crystal; system; functional; remark; E_B(Si 2p3/2) (adsorbate-free surface E_vac = 0, calibrated to one experimental line) [eV]; silicon 2p3/2 core-electron binding energy shift (ΔCEBE) from the same level in the substrate [eV]; initial-state part of BE(Si 2p3/2) − BE(substrate Si 2p3/2) [eV]; ΔBE_final(Si 2p3/2) vs. substrate peak [eV]
bare Si(100), with buckled dimers (p(2×2)); "Si atom (in SiH3; bonded to 3 H, and to Si of the surface; one of 2 alike) of reacted Si2H6 (split into 2 × SiH3 (on Si)), coverage 0.85 per nm²"; r²SCAN ΔSCF on r²SCAN+rVV10 geometries; "its lab check passed, but had no case like this; other products may be lower"; 104.93; 0.69; -0.44; 1.13